Calculations on ZrSiS4 (I41/amd, No. 141) with GGA-PBEsol yield a bulk modulus of 89 GPa.
With EV93, we obtain for C12H16Cl4N2O6Pt (P-1) (at 8 GPa) (remark: doubtful) a hole mass (harmonic mean over directions) of 2.601 m_e.
Calculations on SiSe2 (P-3m1, No. 164) with N12-SX yield a calculated smallest direct gap of 1.973 eV.
With r²SCAN, we obtain for SrBa2Te3 (P-3m1, No. 164) (on the lattice of SrPb2Te3) a mean electron mass of 0.33 electron masses.
With rev-vdW-DF2, we obtain for Ta2SiSeTe (P3m1, No. 156) (-2% uniaxial strain along [1-100]) a volume of 21.5 Å³ per atom.
Calculations on HfZr3Sn2As2 (P3m1, No. 156) with optB88-vdW yield a calculated band gap of 0.00 eV.
With GGA-PBEsol, we obtain for CeAs5 (P21/m, No. 11) a net moment of 0.07 μB per atom.
With MACE-MPA-0 (machine-learned potential), we obtain for Sc8VCu2 (C2/m, No. 12) a shear modulus (Hill average) of 28.24 GPa, a Young's modulus (Hill average) of 74.23 GPa, a Poisson's ratio (Hill average) of 0.314, a longitudinal speed of sound in a polycrystal of 5.196 km/s, a transverse speed of sound in a polycrystal of 2.704 km/s and an elastic Debye temperature of 326.4 K.
Calculations on CoRuCu10 (Cm, No. 8) (Cm order) with GGA-PBEsol yield a lattice constant a of 4.967 Å, a lattice constant b of 8.362 Å, a lattice constant c of 6.743 Å, a density of 9.591 g/cm³ and a mean distance to the nearest neighbour of 2.479 Å.
With HSE06+D3, we obtain for C7H8Cl2O4 (C2) (at 8 GPa) a calculated smallest direct gap of 5.151 eV.
Calculations on CrMoAs2 (Pmc21) (at 12 GPa) with r²SCAN yield a longest distance from Cr to its first shell of neighbours of 2.482 Å and a change in volume of -5.841 %.
With GGA-PBEsol, we obtain for Co7Al (Fm-3m, No. 225) (+2.25% biaxial strain in the (001) plane, other dimensions held) a density of states within about 0.2 eV of the Fermi level of 1.365 states/eV per atom, a spin polarisation near the Fermi level of -68.23 %, a largest spin moment on one atom of 1.569 μB, a magnetocrystalline anisotropy (positive for an easy axis) of 0.003 meV/atom, a magnetocrystalline anisotropy per volume (positive for an easy axis) of 0.039 MJ/m³ and an orbital moment of the most magnetic element of 0.075 μB.
With MEAM (force field), we obtain for FeAl (Pm-3m) (-1% uniaxial strain along [110]) an energy relative to the unstrained cell of 0.471 meV/atom and a uniaxial stress, positive in tension of -1.183 GPa.
Calculations on PtNiF2 (R-3m) with rev-vdW-DF2 yield a net moment of 0.50 μB per atom.
With PBEsol+SOC, we obtain for UFe2Si2 (I4/mmm) a density of states within about 0.2 eV of the Fermi level of 1.072 states/eV per atom, a largest spin moment on one atom of 0.132 μB and a largest orbital moment on one atom, in size of 0.156 μB.
Calculations on A15 V3Si (Pm-3n, No. 223) (-0.75% uniaxial strain along [111]) with r²SCAN yield a density of states within about 0.2 eV of the Fermi level of 1.429 states/eV per atom, an energy relative to the unstrained cell of 0.205 meV/atom and a uniaxial stress, positive in tension of -1.307 GPa.
Calculations on CsYMnCl6 (P-31m, No. 162) with BEEF-vdW (remark: doubtful: it includes the strain energy of another functional's geometry) yield an energy of formation of -1.97 eV per atom.
With MACE-MPA-0 (machine-learned potential), we obtain for FeCo3Ni3 (P63/m, No. 176) a lowest optical phonon at the zone centre (negative if imaginary) of 144.3 cm⁻¹.
With PET-OMat-S (machine-learned potential), we obtain for Cd6SSe4Te (P3m1, No. 156) a volume of 24.0 Å³ per atom.
Calculations on Cd8SeTe7 (Pmm2, No. 25) with DFT-LDA yield a volume of 32.7 Å³ per atom.
Calculations on Ag3LaZr2 (P4/mmm, No. 123) with SevenNet-l3i5 (machine-learned potential) yield a shear modulus (Hill average) of 13.34 GPa, a Young's modulus (Hill average) of 37.83 GPa, an elastic constant C11 of 81.15 GPa, an elastic constant C12 of 79.08 GPa, an elastic constant C13 of 67.70 GPa and an elastic constant C33 of 99.12 GPa.
Calculations on Co2NiCu (P4mm, No. 99) with EAM (force field) yield a bulk modulus of 160 GPa.
With GGA-PBEsol, we obtain for CuCd2ScTe4 (Aem2, No. 39) an energy of formation of -0.46 eV per atom.
Calculations on AsO2 (C2/c) with HSE yield a calculated band gap of 3.51 eV.